formula  system  theory  remark  result
amorphous Al2O3 with 7.2 OH/nm²  WCl5 adsorbed, lateral cell area: 1.11 nm²  r2SCAN+rVV10  not checked against measurements; includes a surface proton's move; one patch of a glass that a learned potential made; the adsorbed molecule has a nearly broken bond; the slab has a lower form  adsorption energy of the intact molecule, negative when bound -2.25 eV
ScF3(100) at its fivefold site  reaction ScBr* + 2 F* → Sc vacancy + ScF2Br(g) at a top Sc atom (originally bonded to 5 F), 1.62 nm² cell  ωB97M-V//r2SCAN+rVV10  not checked against measurements; the vacancy's form may be peculiar to r2SCAN+rVV10  desorption energy (E_des) of the etch product 5.61 eV